With DFT (PBEsol), we obtain for Mg2Cd2HgS5 (R3m) (-1.5% uniaxial strain along [0001]) an avg. transverse strain ε_T of 0.475 %. Calculations on cubic BaCd₄La (F4̄3m) with r2SCAN meta-GGA yield a density of states within about 0.2 eV of the Fermi energy of 0.619 states/eV per atom. Calculations on tetragonal Pb₂MgSeTe₂ (I4mm) with DFT (PBE) yield a formation energy of -0.6 eV/atom. Calculations on orthorhombic ordered Zr₀.₅Ti₀.₅Si (Pmmm) (under an applied pressure of 6 GPa) with DFT (PBEsol) (remark: doubtful: the k-mesh, or the interpolation on it, may be too coarse) yield a density of states within about 0.2 eV of the Fermi energy of 0.495 states/eV per atom and an average electron speed at the Fermi level of 4.995 10⁵ m/s. With SevenNet-l3i5 (machine-learned potential), we obtain for hexagonal HfSiC₂ (P6₃mc) an elastic stiffness coefficient c44 of 30.81 GPa, a ν_VRH of 0.353, a longitudinal wave velocity of the polycrystalline aggregate of 5.775 km/s, a speed of sound (shear waves, polycrystal) of 2.754 km/s and a θ_D from elastic constants of 386.8 K. Calculations on cubic MnCrGa₂ (Fm3̄m) ([110]–[001] shear strain: +0.75%) with DFT-LDA yield a density of states within about 0.2 eV of the Fermi energy of 0.737 states/eV per atom, an average electron speed at the Fermi level of 3.194 10⁵ m/s, a spin polarisation in the vicinity of the Fermi level of -53.31 %, a maximum atom-resolved spin moment of 2.000 μB, an energy difference ΔE with respect to the unstrained lattice of 0.184 meV/atom and a σ_shear of 0.693 GPa. With DFT-LDA, we obtain for Sn3ZnO4 (C2/m) a formation energy of -1.2 eV/atom. Calculations on Cr6PAs5 (R32) with SevenNet-l3i5 (machine-learned potential) yield a shear modulus (VRH average) of 49.99 GPa, an E_Hill of 127.3 GPa, an elastic stiffness coefficient c11 of 142.2 GPa, an elastic stiffness coefficient c12 of 74.18 GPa, an elastic stiffness coefficient c13 of 64.43 GPa and an elastic stiffness coefficient c33 of 152.0 GPa. With PW91, we obtain for a 2D sheet of VS₂ (+1.2% in-plane biaxial strain) (remark: doubtful) a density of states within about 0.2 eV of the Fermi energy of 0.728 states/eV per atom and a maximum atom-resolved spin moment of 0.280 μB. With DFT (PBE), we obtain for trigonal Al₂InN₃ (P3̄m1) (-2% biaxial strain parallel to (0001)) (remark: doubtful) an orientationally averaged effective hole mass (harmonic average) of 0.683 m_0. Calculations on rutile TiO2 (P42/mnm) (+1% uniaxial strain along [001]) with GFN1-xTB (tight binding) yield a lowest optical phonon frequency at Γ (imaginary shown as negative) of -189.8 cm^-1. With DFT (PBEsol), we obtain for B2 ZnAu (in the unit cell of TiAu) a mean nearest-neighbour distance of 2.796 angstrom and an average nearest-neighbor distance at the 8-coordinate Zn site of 2.796 angstrom.